First-principles data

## a-InGaZnO4 (cooling rate 270 K/ps), In atom (bonded to 6 O at 2.07 to 2.31 Å), defect-free, melt-quenched sample 5
HSE06 on r2SCAN geometries results
remark: such values missed their lab check, which had only other elements; a learned potential made the glass; the sign means little, as η is near 1
¹¹⁵In quadrupolar coupling constant C_Q: -169 MHz

## the reaction HfCl* + H* → Hf* + HCl* on Si-terminated HfSi(210) (axes b < c < a)
harmonic transition-state theory on rev-vdW-DF2 results
remark: this method missed its lab check on barriers; freeing the products takes more than this barrier; no saddle, and the path may rise further; a reactant or product has no intact minimum
log10 of the forward rate constant in site⁻¹ s⁻¹ at 200 °C and unit coverages: -13.2
log10 of the forward rate constant in site⁻¹ s⁻¹ at 300 °C and unit coverages: -8.4
log10 of the forward rate constant in site⁻¹ s⁻¹ at 400 °C and unit coverages: -5.0

## gas-phase reaction SiI3N(CH3)2 → CH3NCH2 + SiHI3
PBE0-D3(BJ) results
TS imaginary mode frequency (absolute value): 845 1/cm
d(C–H) at the transition state for the bond being cleaved: 1.824 Å
d(Si–N) at the transition state for the bond being cleaved: 1.812 Å
silicon-hydrogen distance in the activated complex (bond being formed): 1.625 Å

## clean W(110) single-crystal surface, ordered monolayer of the amine C12H27N (R-NH2 → RNH2*, R = dodecyl)
r2SCAN+rVV10 on rev-vdW-DF2 geometries results
remark: this kind of calculation missed its lab check
energetically most favorable coverage on a per-molecule basis (out of 3.54, 4.04 and 4.72): 3.54 molecules/nm²